Task: estimate the PBEsol+SOC result for GaCrV₂O₆ (R3, No. 146).
Answer: largest atomic spin magnetic moment 2.353 μB and maximum on-site orbital magnetic moment (absolute value) 0.044 μB

Q: What does DFT-r2SCAN give for ZrLa₂PbO₆ (R32, No. 155)?
A: The me* is 1.77 m_e.